Simulation summary

Q: What does DFT-r2SCAN give for L10 MnGa [P4/mmm] (elements: metals)?
A: The minimum site-exchange energy of two unlike atoms is 1.05 eV.

Task: estimate the DFT-r2SCAN result for Ca3SbN [Pm-3m] (elements: metals).
Answer: minimum site-exchange energy of two unlike atoms 8.40 eV

Task: estimate the DFT-r2SCAN result for Li2Ga [P6/mmm] (elements: metals).
Answer: minimum site-exchange energy of two unlike atoms 0.50 eV

Task: estimate the DFT-r2SCAN result for Sc3Ni [Cmcm] (elements: metals).
Answer: minimum site-exchange energy of two unlike atoms 1.36 eV

Q: What does DFT-r2SCAN give for RbAgZrSeS2 [P21/m] (elements: metals)?
A: The minimum site-exchange energy of two unlike atoms is 1.56 eV.

Q: What does DFT-HSE06 give for LaInAsN [P63mc] (elements: metals)?
A: The minimum site-exchange energy of two unlike atoms is 2.94 eV.

Task: estimate the DFT-r2SCAN result for K2Zn2ZrS5 [C2/m] (elements: metals).
Answer: minimum site-exchange energy of two unlike atoms 1.16 eV

Task: estimate the DFT-r2SCAN result for Heusler Fe2TiGe (elements: metals).
Answer: minimum site-exchange energy of two unlike atoms 2.07 eV

Task: estimate the DFT-r2SCAN result for Sr2Ce2O5 [Cmcm] (elements: metals).
Answer: minimum site-exchange energy of two unlike atoms 0.13 eV

Task: estimate the DFT-r2SCAN result for Y2CoSe [Cmcm] (remark: another defect is cheaper).
Answer: minimum site-exchange energy of two unlike atoms 4.05 eV

Q: What does DFT-r2SCAN give for NaFe4Pt2 [P42/mnm] (elements: metals)?
A: The minimum site-exchange energy of two unlike atoms is 1.01 eV.

Q: What does DFT-r2SCAN give for BaAs [P-62m] (elements: metals) (remark: another defect is cheaper)?
A: The minimum site-exchange energy of two unlike atoms is 5.93 eV.

Task: estimate the r2SCAN+rVV10 result for Cu2WTe4 [I-42m] (elements: metals) (remark: another defect is cheaper).
Answer: minimum site-exchange energy of two unlike atoms 2.32 eV

Q: What does DFT-r2SCAN give for Zr2N2Te [P42/nmc] (elements: metals) (remark: another defect is cheaper)?
A: The minimum site-exchange energy of two unlike atoms is 9.98 eV.

Task: estimate the DFT-r2SCAN result for KCuZrTeSe2 [Cmcm] (elements: metals).
Answer: minimum site-exchange energy of two unlike atoms 2.02 eV

Task: estimate the DFT-r2SCAN result for CsMgBi [P4/nmm] (elements: metals).
Answer: minimum site-exchange energy of two unlike atoms 3.93 eV

Q: What does DFT-r2SCAN give for Cu2BeSnS4 [I-42m]?
A: The minimum site-exchange energy of two unlike atoms is 0.27 eV.

Q: What does DFT-r2SCAN give for Ca2Ni9B [P6/mmm] (elements: metals)?
A: The minimum site-exchange energy of two unlike atoms is 1.53 eV.

Task: estimate the DFT-r2SCAN result for Y2NiAl8 [P4/mmm].
Answer: minimum site-exchange energy of two unlike atoms 2.35 eV

Task: estimate the r2SCANh result for Ag3Mg2AsO6 [C2/m] (elements: metals).
Answer: minimum site-exchange energy of two unlike atoms 2.98 eV

Task: estimate the DFT-r2SCAN result for FeCo4Ni5 [Cmmm] (elements: metals).
Answer: minimum site-exchange energy of two unlike atoms 0.04 eV

Q: What does DFT-r2SCAN give for CoSi4 [P4/mmm] (elements: metals)?
A: The minimum site-exchange energy of two unlike atoms is 2.54 eV.

Q: What does DFT-r2SCAN give for niobium digermanide [I4/mmm] (elements: metals)?
A: The minimum site-exchange energy of two unlike atoms is 2.99 eV.

Task: estimate the r2SCAN+rVV10 result for CuNbSe2 [P63mc] (elements: metals).
Answer: minimum site-exchange energy of two unlike atoms 4.43 eV

Q: What does r2SCAN+rVV10 give for geversite (platinum diantimonide) (elements: metals)?
A: The minimum site-exchange energy of two unlike atoms is 3.93 eV.

Task: estimate the DFT-r2SCAN result for Lu5Ge3 [I4/mcm].
Answer: minimum site-exchange energy of two unlike atoms 3.36 eV

Q: What does r2SCAN+rVV10 give for Sr2Cd2Bi3 [C2/m]?
A: The minimum site-exchange energy of two unlike atoms is 1.66 eV.

Q: What does r2SCAN+rVV10 give for KTaTe2 [P63/mmc] (elements: metals)?
A: The minimum site-exchange energy of two unlike atoms is 4.87 eV.

Q: What does DFT-r2SCAN give for Sr2Bi [P4/nmm]?
A: The minimum site-exchange energy of two unlike atoms is 2.97 eV.

Q: What does r2SCAN+rVV10 give for PrCdPSe [P3m1] (elements: metals)?
A: The minimum site-exchange energy of two unlike atoms is 1.83 eV.

Task: estimate the r2SCAN+rVV10 result for SrRuSi [P4/nmm] (elements: metals).
Answer: minimum site-exchange energy of two unlike atoms 4.16 eV

Q: What does DFT-r2SCAN give for Sr2MgOsSi2 [P4/nmm] (elements: metals)?
A: The minimum site-exchange energy of two unlike atoms is 2.38 eV.